Calculated properties

In3RhScMg (space group Pmma), scandium-site lanthanum, substituted fraction x = 1/4; r2SCAN meta-GGA; energy of substitution: -0.76 eV